Formula & System & Functional & Remark & Result \\
\hline
m-hafnium oxide & Ti_Hf–Zr_Hf, charge 0 & DFT-r2SCAN & such values missed their lab check & initial-state O 1s core-level binding energy shift relative to the pristine crystal for an atom 0.5 Å from the defect center 0.29 eV; initial-state O 1s core-level binding energy shift relative to the pristine crystal for an atom 2.3 Å from the defect center 0.03 eV; initial-state O 1s core-level binding energy shift relative to the pristine crystal for an atom 2.4 Å from the defect center -0.04 eV; initial-state O 1s core-level binding energy shift relative to the pristine crystal for an atom 2.5 Å from the defect center 0.06 eV; initial-state O 1s core-level binding energy shift relative to the pristine crystal for an atom 2.8 Å from the defect center 0.42 eV; initial-state O 1s core-level binding energy shift relative to pristine bulk for an atom 2.9 Å from the defect center (3rd highest value among 3 inequivalent site types at that distance) -0.17 eV \\
m-zirconia & Al_Zr–Ga_Zr, charge -2 & DFT-r2SCAN & such values missed their lab check & initial-state O 1s core-level binding energy shift relative to the pristine crystal for an atom 1.2 Å from the defect center -0.95 eV; O 1s binding energy shift from the defect-free crystal in the initial-state approximation, for one atom 2.1 Å from the defect centre (lower value of 2 site types at this distance) -0.60 eV; initial-state O 1s core-level shift (CLS, binding-energy scale) from pristine bulk for one atom in the shell 2.1 Å from the defect center, higher in value of the shell's 2 site classes -0.36 eV; initial-state O 1s core-level binding energy shift relative to the pristine crystal for an atom 2.4 Å from the defect center -0.46 eV; initial-state O 1s core-level binding energy shift relative to the pristine crystal for an atom 2.7 Å from the defect center -0.40 eV; O 1s binding energy shift from the defect-free crystal in the initial-state approximation, for one atom 2.9 Å from the defect centre (lower value of 2 site types at this distance) -0.51 eV \\